Calculated properties

Compound	Space group	Case	Theory	Result
zincblende Ge0.5Si0.5	-	point defect Pb_Ge, ordered structure, neutral charge state	r2SCAN	onsite force constant Φ_ii of the lead atom along any direction 11.3 eV/Å²
zincblende indium phosphide	-	point defect Pb_In, charge state +1	PBEsol	onsite force constant Φ_ii of the lead atom along any direction 9.2 eV/Å²
magnesium oxide	Fm-3m	point defect Pb_Mg, neutral charge state	HSE06	onsite force constant Φ_ii of the lead atom along any direction 16.2 eV/Å²
alpha-alumina	-	point defect Pb_Al, charge state +1	r2SCAN	Pb self-force constant along the softest principal axis 25.3 eV/Å²; on-site force constant of Pb along the intermediate principal axis 37.2 eV/Å²; maximum principal value of the onsite force-constant tensor Φ_ii of the lead atom 37.2 eV/Å²
wurtzite AlN	P63mc	Pb on Al's site, charge -1	r2SCAN	Pb self-force constant along the softest principal axis 15.8 eV/Å²; on-site force constant of Pb along the intermediate principal axis 15.8 eV/Å²; maximum principal value of the onsite force-constant tensor Φ_ii of the lead atom 16.0 eV/Å²